Computed values

ferroelectric LN, aluminum at the lithium position
functional: HSE06
emission width at 300 K (hole capture at charge +1): 0.62 eV